Computed values

According to r²SCAN+rVV10, Gd-substituted Pbca HfO₂ (antipolar orthorhombic), Gd/(all cations) = 12.5%, compensating O vacancy site fraction = 3.12% (Hf₂₈Gd₄O₆₂ SQS supercell, one configuration, matched to the polar phase's (111) plane at 0% biaxial strain, own lowest-energy orientation) has an average Bader charge per Gd atom of 2.21 e, an average Bader charge per Hf atom of 2.72 e and an average Bader charge per O atom of -1.37 e.